r2SCAN with HSE06 band edges predicts that a silicon self-interstitial in β-K2SO4-type barium orthosilicate (in the growth that favours it most) has a formation energy with Fermi level at valence band top (charge +2) of -2.92 eV and a formation energy with Fermi level at valence band top (charge +1) of 0.77 eV.

r2SCAN with HSE06 band edges gives Hf on Sc's site in Ni2Sc2O7 (space group Fd-3m) (in equilibrium with the phases into which the crystal would decompose) (remark: further charges may be stable) a formation energy with Fermi level at valence band top (charge +1) of -1.29 eV and a formation energy with Fermi level at valence band top (charge 0) of 0.68 eV.

r2SCAN with HSE06 band edges gives a magnesium-on-tungsten antisite in wolframite-type magnesium tungsten oxide (in the growth that favours it most) a formation energy with Fermi level at valence band top (charge +2) of 4.12 eV, a formation energy with Fermi level at valence band top (charge +1) of 4.88 eV, a formation energy with Fermi level at valence band top (charge 0) of 6.43 eV, a formation energy with Fermi level at valence band top (charge -1) of 8.08 eV, a formation energy with Fermi level at valence band top (charge -2) of 10.17 eV and a formation energy with Fermi level at valence band top (charge -3) of 13.46 eV.

r2SCAN with HSE06 band edges predicts that a strontium-on-tungsten antisite in scheelite-type strontium tungstate (in the growth that favours it most) has a formation energy with Fermi level at valence band top (charge 0) of 5.46 eV and a formation energy with Fermi level at valence band top (charge -1) of 7.58 eV.

r2SCAN with HSE06 band edges gives a sodium dopant on a barium site in PbCl2-type barium fluoride (in the growth that favours it most) (remark: further charges may be stable) a formation energy with Fermi level at valence band top (charge 0) of 0.71 eV.

r2SCAN with HSE06 band edges predicts that an aluminum dopant on a tin site in tetragonal barium tin oxide Ba4Sn3O10 (space group I4/mmm) (site 2a at 0 0 0, in the growth that favours it most) has a formation energy with Fermi level at valence band top (charge 0) of 1.95 eV.

r2SCAN with HSE06 band edges predicts that a magnesium self-interstitial in tetragonal magnesium beryllium sulfide MgBeS2 (space group I-42d) (in the growth that favours it most) (remark: further charges may be stable) has a formation energy with Fermi level at valence band top (charge +2) of -2.38 eV, a formation energy with Fermi level at valence band top (charge +1) of 0.82 eV and a formation energy with Fermi level at valence band top (charge 0) of 4.30 eV.

r2SCAN with HSE06 band edges predicts that a niobium self-interstitial in fergusonite yttrium niobate (space group C2/c) (in the growth that favours it most) has a formation energy with Fermi level at valence band top (charge +5) of -12.24 eV, a formation energy with Fermi level at valence band top (charge +4) of -9.63 eV, a formation energy with Fermi level at valence band top (charge +3) of -6.98 eV, a formation energy with Fermi level at valence band top (charge +2) of -4.01 eV, a formation energy with Fermi level at valence band top (charge +1) of -0.48 eV and a formation energy with Fermi level at valence band top (charge 0) of 3.29 eV.

r2SCAN with HSE06 band edges predicts that N on O's site in Ba6Sc2Al4O15 (space group P2/c) (site 2e at 0 0.72 0.25, in the growth that favours it most) has a formation energy with Fermi level at valence band top (charge +1) of 0.30 eV.

r2SCAN with HSE06 band edges predicts that a niobium dopant on a titanium site in monoclinic lead titanium oxide PbTi2O6 (space group C2/m) (in equilibrium with the phases into which the crystal would decompose) (remark: further charges may be stable) has a formation energy with Fermi level at valence band top (charge +1) of -1.75 eV and a formation energy with Fermi level at valence band top (charge 0) of 0.47 eV.

r2SCAN with HSE06 band edges gives a titanium dopant on a niobium site in monoclinic copper niobium oxide CuNbO3 (space group C2/m) (site 4h at 0 0.2 0.5, in the growth that favours it most) (remark: further charges may be stable) a formation energy with Fermi level at valence band top (charge 0) of 0.61 eV and a formation energy with Fermi level at valence band top (charge -1) of 1.10 eV.

r2SCAN with HSE06 band edges predicts that a chlorine dopant on an oxygen site in ilmenite-type VCuO3 (space group R-3) (in the growth that favours it most) (remark: further charges may be stable) has a formation energy with Fermi level at valence band top (charge +1) of 1.03 eV.

r2SCAN with HSE06 band edges predicts that Sb on Ge's site in Al4GeO8 (space group C2/m) (in the growth that favours it most) has a formation energy with Fermi level at valence band top (charge +1) of -2.41 eV, a formation energy with Fermi level at valence band top (charge 0) of 2.51 eV and a formation energy with Fermi level at valence band top (charge -1) of 7.08 eV.

r2SCAN with HSE06 band edges predicts that a germanium self-interstitial in tetragonal cadmium germanium nitride (CdGeN2) (space group I-42d) (in equilibrium with the phases into which the crystal would decompose) (remark: further charges may be stable) has a formation energy with Fermi level at valence band top (charge +4) of 0.02 eV, a formation energy with Fermi level at valence band top (charge +3) of 0.93 eV and a formation energy with Fermi level at valence band top (charge +2) of 1.90 eV.

r2SCAN with HSE06 band edges gives an oxygen dopant on a fluorine site in tetragonal Mg2NF (space group I4_1/amd) (in the growth that favours it most) (remark: further charges may be stable) a formation energy with Fermi level at valence band top (charge 0) of 1.83 eV and a formation energy with Fermi level at valence band top (charge -1) of 2.86 eV.

r2SCAN with HSE06 band edges predicts that a platinum-on-palladium antisite in orthorhombic magnesium palladium platinum oxide MgPdPt2O6 (space group Cmmm) (in equilibrium with the phases into which the crystal would decompose) (remark: further charges may be stable) has a formation energy with Fermi level at valence band top (charge +1) of 0.50 eV and a formation energy with Fermi level at valence band top (charge 0) of 0.01 eV.

r2SCAN with HSE06 band edges gives Nb on W's site in Y2WO6 (space group P212121) (in the growth that favours it most) a formation energy with Fermi level at valence band top (charge 0) of 1.90 eV and a formation energy with Fermi level at valence band top (charge -1) of 3.14 eV.

r2SCAN with HSE06 band edges gives a gadolinium dopant on a terbium site in cubic terbium copper antimonide Tb3Cu3Sb4 (space group I-43d) (in the growth that favours it most) a formation energy with Fermi level at valence band top (charge 0) of -0.01 eV.

r2SCAN with HSE06 band edges predicts that a gallium dopant on a germanium site in Al2BaGe2O8 feldspar (site 8f at 0.14 0.07 0.89, in the growth that favours it most) has a formation energy with Fermi level at valence band top (charge 0) of 1.80 eV.

r2SCAN+rVV10 with HSE06 band edges predicts that Ge vacancy in alpha-GeSe (space group Pnma) (in the growth that favours it most) has a formation energy with Fermi level at valence band top (charge +2) of 1.77 eV, a formation energy with Fermi level at valence band top (charge +1) of 2.18 eV, a formation energy with Fermi level at valence band top (charge -1) of 1.64 eV and a formation energy with Fermi level at valence band top (charge -2) of 1.81 eV.

r2SCAN with HSE06 band edges predicts that a carbon dopant on a nitrogen site in monoclinic Ga7BN8 (space group Cm) (site 4b at 0.08 0.28 0.53, in the growth that favours it most) has a formation energy with Fermi level at valence band top (charge +3) of 0.49 eV.

r2SCAN with HSE06 band edges predicts that Nb on Mo's site in BaMo3O10 (space group P21/c) (site 4e at 0.33 0.65 0.63, in the growth that favours it most) (remark: further charges may be stable) has a formation energy with Fermi level at valence band top (charge -1) of 3.27 eV.

r2SCAN with HSE06 band edges gives Ta on Ti's site in Ti2O(PO4)2 (space group P-1) (site 2i at 0.28 0.77 0.15, in the growth that favours it most) (remark: further charges may be stable) a formation energy with Fermi level at valence band top (charge 0) of 0.39 eV.

r2SCAN with HSE06 band edges predicts that a boron self-interstitial in calcite-type indium orthoborate (in the growth that favours it most) (remark: further charges may be stable) has a formation energy with Fermi level at valence band top (charge +3) of -4.50 eV, a formation energy with Fermi level at valence band top (charge +2) of -1.72 eV, a formation energy with Fermi level at valence band top (charge +1) of 0.65 eV and a formation energy with Fermi level at valence band top (charge -1) of 10.36 eV.

r2SCAN with HSE06 band edges gives a lanthanum dopant on a barium site in monoclinic barium pentatitanate (BaTi5O11) (space group P2_1/c) (in the growth that favours it most) (remark: further charges may be stable) a formation energy with Fermi level at valence band top (charge +1) of -3.35 eV.

r2SCAN with HSE06 band edges gives a niobium self-interstitial in beta-bismuth niobate (in the growth that favours it most) (remark: further charges may be stable) a formation energy with Fermi level at valence band top (charge +5) of -8.28 eV, a formation energy with Fermi level at valence band top (charge +4) of -5.68 eV, a formation energy with Fermi level at valence band top (charge +3) of -2.89 eV, a formation energy with Fermi level at valence band top (charge +2) of 0.14 eV, a formation energy with Fermi level at valence band top (charge +1) of 3.06 eV and a formation energy with Fermi level at valence band top (charge 0) of 6.12 eV.

r2SCAN with HSE06 band edges gives a germanium-on-aluminum antisite in monoclinic AlAgGe2O6 (space group C2/c) (in equilibrium with the phases into which the crystal would decompose) a formation energy with Fermi level at valence band top (charge +1) of -0.69 eV and a formation energy with Fermi level at valence band top (charge -1) of 4.92 eV.

r2SCAN with HSE06 band edges gives a barium-on-nickel antisite in orthorhombic barium nickel oxide BaNiO2 (space group Cmcm) (in the growth that favours it most) (remark: further charges may be stable) a formation energy with Fermi level at valence band top (charge 0) of 2.93 eV.

r2SCAN+rVV10 with HSE06 band edges gives a manganese dopant on an aluminum site in cubic ordered AlSb0.25As0.75 (space group P-43m) (in the growth that favours it most) a formation energy with Fermi level at valence band top (charge +1) of 1.25 eV and a formation energy with Fermi level at valence band top (charge 0) of 1.22 eV.

r2SCAN with HSE06 band edges predicts that interstitial O in epsilon-Bi2O3 (space group Pccn) (in the growth that favours it most) (remark: further charges may be stable) has a formation energy with Fermi level at valence band top (charge +2) of 0.56 eV.

r2SCAN with HSE06 band edges gives a lithium-on-niobium antisite in monoclinic lithium orthoniobate (Li3NbO4) (space group P2/c) (in the growth that favours it most) a formation energy with Fermi level at valence band top (charge -3) of 11.08 eV and a formation energy with Fermi level at valence band top (charge -4) of 14.11 eV.

r2SCAN with HSE06 band edges gives a carbon-on-aluminum antisite in rhombohedral Al6C3N2 (space group R-3m) (site 6c at 0 0 0.19, in the growth that favours it most) (remark: further charges may be stable) a formation energy with Fermi level at valence band top (charge +1) of 1.86 eV.